Computed values

HSE06 predicts that O substituting for Ge in zinc-blende GeSi in F-43m, no. 216 (ordered supercell, q = -1, 1 unpaired electron, off-site O (interstitial–vacancy-like)) (remark: from a small supercell, whose images affect the defect strongly) has an O–Si distance for the 2 nearest Si atoms among the neighbors of O and of its initial site of 1.67 Å, a spring constant for stretching between oxygen and each of the 2 closest silicon atoms adjacent to it or to its initial position of 17.8 eV/Å², an O···Si contact distance for the 3rd to 4th closest of the Si atoms adjacent to O or to its site before relaxation of 3.10 Å and a k_stretch(O–Si) for the 3rd–4th closest Si to O among those adjacent to it or to its initial site of 0.7 eV/Å².